Simulation summary

Task: estimate the RPBE result for P substituting for Ti at the (131) twin boundary in C54 TiSi2 (one solute atom per 0.73 nm², with a the shortest axis and c the longest) (remark: not checked against measurements).
Answer: Rice-Wang change in work of separation per solute atom, solute at its most stable site on either fracture surface (negative if embrittling) -1.94 eV

Task: estimate the HISS result for near-interface C_Si in SiO$_{2}$/4H-SiC (polar faces) (0.8 Å into the 4H-SiC from interface 1, the Si face, (0001), of 4H-SiC against SiO2, at a site bonded to 3 C + 1 O) (remark: one site in one model; includes a wider rearrangement of the stack; the same calculation in HSE06 missed its lab check).
Answer: (+2/0) charge transition level above the VBM of 4H-SiC 0.85 eV

Task: estimate the optB88-vdW//rev-vdW-DF2 result for the reaction Rh(EtCp)(chd)(g) + 35/2 H2(g) → Rh(s) + 13 CH4(g) (chd: 1,3-cyclohexadiene) (remark: this method missed its lab check, putting depositions too far uphill).
Answer: electronic contribution to the reaction energy -13.72 eV, reaction Gibbs energy at 200 °C with all gaseous species at partial pressures of 1 bar -8.89 eV, reaction Gibbs energy at 300 °C with all gaseous species at partial pressures of 1 bar -8.41 eV and reaction Gibbs energy at 400 °C with all gaseous species at partial pressures of 1 bar -7.87 eV

Task: estimate the RPBE//r2SCAN+rVV10 result for the reaction Hf* + 4 F* + 2 HI(g) → Hf vacancy + HfF2I2(g) + 2 HF(g) at a top Hf atom (originally bonded to 5 F and 1 O) on amorphous HfO$_{2}$ (6.7 F nm⁻²) (in-plane supercell area: 1.19 nm2) (remark: r2SCAN+rVV10 missed its lab check on which materials etch; one patch of a glass that a learned potential made; the surface is metastable, as it has a lower form).
Answer: total reaction energy per atom removed 2.23 eV

Q: What does HSE06//r2SCAN+rVV10 give for HF-adsorbed fluorinated wurtzite ZnO(0001) (3.7 HF/nm² on a surface with 5.6 bridging F/nm²) (in-plane supercell area: 1.08 nm2) (remark: a rebuilt layer, which a real surface needn't reach; the polar slab has an unscreened field)?
A: The HOMO level of the slab's upper half relative to vacuum is -6.72 eV and the LUMO level of the upper half of the slab relative to vacuum is -3.75 eV.

Q: What does HSE06 ΔSCF on r2SCAN geometries give for an O atom (neighbours Zn at 1.93 Å (which has 4 O), Zn at 1.96 Å (4 O), In at 2.05 Å (6 O); 2.9 Å from the defect) at interstitial H (charge -1; as H on metal; nearest metals In at 1.8 Å, Ga at 2.7 Å, In at 2.9 Å, Ga at 3.3 Å and Ga at 3.7 Å) in non-crystalline In–Ga–Zn oxide with [In]:[Ga]:[Zn] = 2:2:1 (remark: not checked against measurements; a learned potential made the glass; usually not the lowest form at this charge; includes a lasting rearrangement of the glass; without the cell's charged background, about 0.2 eV higher per unit of positive charge)?
A: The O 1s core-level binding energy shift relative to the O average in the defect-free film is -0.76 eV.

Q: What does PBE0-D3(BJ)//ωB97X-D3(BJ) give for the gas-phase dissociative ionization e⁻ + NbOCl2 → NbOCl + Cl⁺ + 2 e⁻ (remark: not checked against measurements)?
A: The thermochemical threshold at 0 K is 17.75 eV.

Task: estimate the ωB97M-V//ωB97X-D3(BJ) result for the AlH + PH$_{3}$⁺ product channel in the gas-phase dissociation of AlH(PH$_{3}$)⁺ (remark: not checked against measurements).
Answer: dissociation energy (T = 0 K) 3.00 eV